MACE-MPA-0 (machine-learned potential) run on Al3ScMg2O8 (R-3m) finished: lowest optical phonon at the zone centre (negative if imaginary) = 181.8 cm⁻¹
DFT-PBEsol run on B2 ScMg, uniaxial ε_[110] = +2%, ε⊥ = 0 finished: lowest optical phonon at the zone centre (negative if imaginary) = 249.9 cm⁻¹
DFT-PBE run on B2 AlRu, biaxial ε∥ = -1.2%, (001) plane finished: lowest optical phonon at the zone centre (negative if imaginary) = 317.3 cm⁻¹
PET-OMAD-S (machine-learned potential) run on ilmenite NaSbO3, biaxial ε∥ = +1.2%, (0001) plane finished: lowest optical phonon at the zone centre (negative if imaginary) = 144.4 cm⁻¹
SevenNet-0 (machine-learned potential) run on ordered AlSb0.75As0.25 (P-43m) finished: lowest optical phonon at the zone centre (negative if imaginary) = 74.40 cm⁻¹
DFT-PBE run on Heusler InNi2Mg finished: lowest optical phonon at the zone centre (negative if imaginary) = 129.3 cm⁻¹
PET-OMat-S+D3(BJ) (machine-learned potential) run on zinc-blende InP, biaxial ε∥ = +2%, (001) plane finished: lowest optical phonon at the zone centre (negative if imaginary) = 286.6 cm⁻¹
MACE-MPA-0 (machine-learned potential) run on Ta3HfC2As2 (P3m1) finished: lowest optical phonon at the zone centre (negative if imaginary) = 50.90 cm⁻¹
rev-vdW-DF2 run on 1T-PtSe2, [0001] axis strained uniaxially by -2% finished: lowest optical phonon at the zone centre (negative if imaginary) = 161.6 cm⁻¹
DFT (r2SCAN) run on ordered Sn0.25Si0.75C (P-43m), [111] axis strained uniaxially by -3.6% finished: lowest optical phonon at the zone centre (negative if imaginary) = 228.7 cm⁻¹, mean electronic relative permittivity = 7.321, long-wavelength refractive index (mean over directions) = 2.706
PET-MAD-S 1.6 (machine-learned potential) run on Li2O (Pn-3m) finished: lowest optical phonon at the zone centre (negative if imaginary) = -117.8 cm⁻¹
GFN1-xTB (tight binding) run on WSSe, sheet, +1.6% biaxial strain in its plane finished: lowest optical phonon at the zone centre (negative if imaginary) = 208.9 cm⁻¹